Simulation summary

We ran PBEsol on the band of the antisymmetric C-H stretch of CH3 bonded to Si (2 modes per cell) at the reacting site after the step SiH3CH3(g) → SiH2CH3* + H* (at neighbouring atoms of two dimers in one row (bare Si and bare Ge)) on bare Si(001)-2×1 (2.4 nm² cell) (remark: the product may have lower forms) and found that its intensity-weighted centroid of the harmonic frequencies is 3036 cm^-1.